Al23Cr4 (P63/mmc); PBEsol; elastic constant C33 214.3 GPa; elastic constant C44 50.60 GPa; Poisson's ratio (Hill average) 0.265; longitudinal speed of sound in a polycrystal 7.467 km/s; transverse speed of sound in a polycrystal 4.223 km/s; elastic Debye temperature 563.9 K
Ag2Rh4Sc2B (I4/mmm); PBEsol; elastic constant C33 264.7 GPa; elastic constant C44 61.55 GPa; Poisson's ratio (Hill average) 0.329; longitudinal speed of sound in a polycrystal 5.421 km/s; transverse speed of sound in a polycrystal 2.739 km/s; elastic Debye temperature 374.5 K
Zr2BiKO6 (R3); PBEsol; elastic constant C33 163.0 GPa; elastic constant C44 62.67 GPa; Poisson's ratio (Hill average) 0.261; longitudinal speed of sound in a polycrystal 5.636 km/s; transverse speed of sound in a polycrystal 3.206 km/s; elastic Debye temperature 439.1 K
Cs2SnBr4I2 (I4/mmm), on the lattice of Cs2SnCl4I2; r2SCAN; elastic constant C33 22.67 GPa; elastic constant C44 12.97 GPa; Poisson's ratio (Hill average) 0.345; longitudinal speed of sound in a polycrystal 2.455 km/s; transverse speed of sound in a polycrystal 1.193 km/s; elastic Debye temperature 120.1 K
BiCdCsBr6 (P312); r2SCAN; elastic constant C33 11.71 GPa; elastic constant C44 5.16 GPa; Poisson's ratio (Hill average) 0.344; longitudinal speed of sound in a polycrystal 2.101 km/s; transverse speed of sound in a polycrystal 1.023 km/s; elastic Debye temperature 98.54 K
Ca2SeF2 (P-3m1), lattice fixed to that of Ca2SF2; LDA; elastic constant C33 171.8 GPa; elastic constant C44 58.94 GPa; Poisson's ratio (Hill average) 0.291; longitudinal speed of sound in a polycrystal 6.246 km/s; transverse speed of sound in a polycrystal 3.388 km/s; elastic Debye temperature 445.3 K
Ti2Pb2O5 (P4/mmm); HSE12s; elastic constant C33 80.19 GPa; elastic constant C44 24.59 GPa; Poisson's ratio (Hill average) 0.302; longitudinal speed of sound in a polycrystal 4.674 km/s; transverse speed of sound in a polycrystal 2.488 km/s; elastic Debye temperature 345.1 K
CsNO2 (P3121); r2SCAN; elastic constant C33 31.00 GPa; elastic constant C44 5.67 GPa; Poisson's ratio (Hill average) 0.328; longitudinal speed of sound in a polycrystal 2.791 km/s; transverse speed of sound in a polycrystal 1.412 km/s; elastic Debye temperature 173.7 K
PdOsSc2 (P4/mmm), lattice fixed to that of Sc2OsNi; PBEsol; elastic constant C33 301.6 GPa; elastic constant C44 77.56 GPa; Poisson's ratio (Hill average) 0.316; longitudinal speed of sound in a polycrystal 5.432 km/s; transverse speed of sound in a polycrystal 2.818 km/s; elastic Debye temperature 375.2 K
MoZnO3 (R3c); PBEsol; elastic constant C33 180.5 GPa; elastic constant C44 97.75 GPa; Poisson's ratio (Hill average) 0.343; longitudinal speed of sound in a polycrystal 6.822 km/s; transverse speed of sound in a polycrystal 3.332 km/s; elastic Debye temperature 507.3 K
Hf4GaGeSi2 (P-6m2); PBEsol; elastic constant C33 195.1 GPa; elastic constant C44 100.7 GPa; Poisson's ratio (Hill average) 0.322; longitudinal speed of sound in a polycrystal 4.287 km/s; transverse speed of sound in a polycrystal 2.197 km/s; elastic Debye temperature 273.4 K
Mg5Na (P6/mmm); BLYP; elastic constant C33 57.60 GPa; elastic constant C44 15.49 GPa; Poisson's ratio (Hill average) 0.233; longitudinal speed of sound in a polycrystal 5.556 km/s; transverse speed of sound in a polycrystal 3.278 km/s; elastic Debye temperature 358.4 K